Computed values

Pt$_{2}$TiS$_{3}$Se$_{3}$ (Cm) (-2.25% (001) biaxial strain) was studied in PET-OMAD-S+D3(BJ) (machine-learned potential), where its lowest q = 0 optical phonon frequency ν$_{opt}$ (minus sign if imaginary) equals 73.14 cm⁻¹.

SnZnCu$_{2}$SeTe$_{3}$ (Cm) was studied in DFT-r2SCAN, where its lowest q = 0 optical phonon frequency ν$_{opt}$ (minus sign if imaginary) equals 53.51 cm⁻¹.

Within DFT-PBEsol, AlTi$_{3}$Zr$_{2}$ (R-3m) is found to have a lowest q = 0 optical phonon frequency ν$_{opt}$ (minus sign if imaginary) of -126.6 cm⁻¹.

AlGa3S2Se4 (Cm) was studied in DFT-HSE06, where its lowest q = 0 optical phonon frequency ν$_{opt}$ (minus sign if imaginary) equals 60.48 cm⁻¹.

SnCd$_{2}$SiN$_{4}$ (I-4) (same cell size and shape as Zn$_{2}$SnSiN$_{4}$) was studied in DFT-PBEsol, where its lowest q = 0 optical phonon frequency ν$_{opt}$ (minus sign if imaginary) equals 84.93 cm⁻¹, its relative permittivity ε$_{r}$ (electronic contribution, averaged over directions) equals 6.351 and its long-wavelength index of refraction (isotropic average) equals 2.520.

Within DFT-r2SCAN, BaCaCdTe3 (Cmcm) is found to have a lowest q = 0 optical phonon frequency ν$_{opt}$ (minus sign if imaginary) of 26.54 cm⁻¹, a relative permittivity ε$_{r}$ (electronic contribution, averaged over directions) of 6.417 and a long-wavelength index of refraction (isotropic average) of 2.533.

Pb$_{4}$GeSn$_{3}$ (Cmm2) (uniaxial strain ∥ [001]: +3.6%) was studied in DFT-r2SCAN, where its lowest q = 0 optical phonon frequency ν$_{opt}$ (minus sign if imaginary) equals 13.43 cm⁻¹.

Within r2SCAN+D3(BJ), BiSbAlS$_{4}$Br (Cm) (-2.4% (001) biaxial strain, out-of-plane dimension fixed) is found to have a lowest q = 0 optical phonon frequency ν$_{opt}$ (minus sign if imaginary) of 57.49 cm⁻¹.

Hf2IrNi3 (R-3m) was studied in PET-OMat-S (machine-learned potential), where its lowest q = 0 optical phonon frequency ν$_{opt}$ (minus sign if imaginary) equals 52.75 cm⁻¹.

Within MACE-MPA-0 (machine-learned potential), CoIrSi$_{2}$ (P2$_{1}$) is found to have a lowest q = 0 optical phonon frequency ν$_{opt}$ (minus sign if imaginary) of 94.13 cm⁻¹.

Within DFT-PBEsol, KBC (P6$_{3}$/mmc) is found to have a lowest q = 0 optical phonon frequency ν$_{opt}$ (minus sign if imaginary) of 103.9 cm⁻¹, an energy at which optical absorption first reaches 10 per micrometre of 1.086 eV, a reflectance (589 nm) of 27.02 %, a 589 nm refractive index of 2.152, an Im(ñ) at 589 nm of 1.363 and a 193 nm refractive index of 2.007.

Within MACE-MPA-0 (machine-learned potential), Y$_{3}$O$_{4}$Br (P4/mmm) is found to have a lowest q = 0 optical phonon frequency ν$_{opt}$ (minus sign if imaginary) of -37.27 cm⁻¹.